Task: estimate the r2SCAN, against HSE06's band edges result for a H_i center in Ag2InAlTe4 (I-4, no. 82).
Answer: defect's donor level, below the conduction-band bottom 0.62 eV, defect's acceptor level, above the valence-band top 0.85 eV and defect's deepest level, from the nearer band edge 0.62 eV

Q: What does r2SCAN, against HSE06's band edges give for a H_i center in SrSnSe2 (Pmn21, no. 31)?
A: The defect's donor level, below the conduction-band bottom is 0.60 eV, the interstitial hydrogen's acceptor level above the valence-band top is 0.45 eV and the defect's deepest level, from the nearer band edge is 0.45 eV.

Task: estimate the r2SCAN+rVV10, against HSE06's band edges result for a H_i center in SrSnS2 (P21/c, no. 14).
Answer: defect's donor level, below the conduction-band bottom 0.85 eV, interstitial hydrogen's acceptor level above the valence-band top 1.00 eV and defect's deepest level, from the nearer band edge 0.85 eV

Q: What does r2SCAN, against HSE06's band edges give for a H_i center in MgCdTe2 (R3m, no. 160)?
A: The defect's donor level, below the conduction-band bottom is 1.01 eV, the interstitial hydrogen's acceptor level above the valence-band top is 1.15 eV and the defect's deepest level, from the nearer band edge is 1.01 eV.

Task: estimate the r2SCAN, against HSE06's band edges result for a H_i center in Ac2ZrSe5 (Pnma, no. 62).
Answer: defect's donor level, below the conduction-band bottom 0.76 eV, defect's acceptor level, above the valence-band top 0.96 eV and defect's deepest level, from the nearer band edge 0.76 eV

Q: What does r2SCAN+rVV10, against HSE06's band edges give for a H_i center in CsSrSb (P4/nmm, no. 129)?
A: The defect's donor level, below the conduction-band bottom is 1.06 eV, the interstitial hydrogen's acceptor level above the valence-band top is 0.92 eV and the defect's deepest level, from the nearer band edge is 0.92 eV.

Q: What does r2SCAN+rVV10, against HSE06's band edges give for a H_i center in PbHfSe3 (Pnma, no. 62)?
A: The defect's donor level, below the conduction-band bottom is 0.48 eV, the interstitial hydrogen's acceptor level above the valence-band top is 1.09 eV and the defect's deepest level, from the nearer band edge is 0.48 eV.

Q: What does r2SCAN+rVV10, against HSE06's band edges give for interstitial H in LiCu2I3 (P3m1)?
A: The defect's donor level, below the conduction-band bottom is 2.40 eV, the interstitial hydrogen's acceptor level above the valence-band top is 0.64 eV and the defect's deepest level, from the nearer band edge is 0.64 eV.

Q: What does r2SCAN+rVV10, against HSE06's band edges give for a Sb_Te center in Li2SiTe3 (Cmc21, no. 36)?
A: The defect's donor level, below the conduction-band bottom is 1.77 eV, the dopant's acceptor level above the valence-band top is 0.96 eV and the defect's deepest level, from the nearer band edge is 0.96 eV.

Q: What does r2SCAN+rVV10, against HSE06's band edges give for an As_Se center in Cs3GaSe3 (P21/c, no. 14)?
A: The defect's donor level, below the conduction-band bottom is 2.49 eV, the dopant acceptor level above the valence-band top is 1.48 eV and the defect's deepest level, from the nearer band edge is 1.48 eV.

Task: estimate the r2SCAN+rVV10, against HSE06's band edges result for a P_S center in Al2TeS2 (I41md, no. 109).
Answer: defect's donor level, below the conduction-band bottom 3.32 eV, dopant's acceptor level above the valence-band top 0.84 eV and defect's deepest level, from the nearer band edge 0.84 eV

Q: What does r2SCAN+rVV10, against HSE06's band edges give for a H_i center in CuSe3I (Pmna, no. 53)?
A: The defect's donor level, below the conduction-band bottom is 0.81 eV, the interstitial hydrogen's acceptor level above the valence-band top is 1.15 eV and the defect's deepest level, from the nearer band edge is 0.81 eV.